Crystal, Method, Computed bandgap [eV]
hexagonal antiperovskite Ba3LiN, LDA (VWN), 0.00